First-principles data

* hydroxylated monoclinic ZrO2(-111), with 4.5 bridging OH per nm², surface O atom (bonded to 3 Zr, and to W of the adsorbate; 0.8 Å below the adsorbate-free surface's top heavy atom) beside intact adsorbed WF6, coverage 0.75 per nm²: r²SCAN on r²SCAN+rVV10 geometries (remark: a bond of the surface opens) Bader charge of O (ground state) -1.23 e, Bader charge of O (with the core hole, counting its charge) -0.79 e
* A-lanthanum sesquioxide, point defect Sr_La, charge -1, atom: O with 3 La at 2.33 to 2.41 Å and 1 Sr at 2.44 Å, 2.4 Å from the defect: r2SCAN Bader charge of O (ground state) -1.38 e, change in the Bader charge of O (from the perfect crystal) -0.02 e
* bare m-HfO₂(001) surface, surface O atom (bonded to 2 Hf, and to C of the adsorbate; level with the adsorbate-free surface's top heavy atom) beside intact adsorbed HCOOH, adsorbate coverage of 0.95 per nm²: r²SCAN on r²SCAN+rVV10 geometries (remark: the surface is metastable, as it has a lower form; at best metastable, as a reacted form is lower; a bond of the surface opens) Bader charge of O (ground state) -1.27 e, Bader charge of O (with the core hole, counting its charge) -0.74 e
* alpha-aluminum(III) oxide (R-3c, no. 167), point defect Ptᵢ, charge state +4: r2SCAN (remark: metastable, as the same atoms form a lower defect) Bader charge of O (mean over 6 atoms 2.0 Å from the defect's centre) -1.37 e, Bader charge of Al (mean over 2 atoms 2.4 Å from the defect's centre) 2.49 e, Bader charge of Al (mean over 6 atoms 2.9 Å from the defect's centre) 2.51 e, Bader charge of O (one atom 3.3 Å from the defect's centre) -1.67 e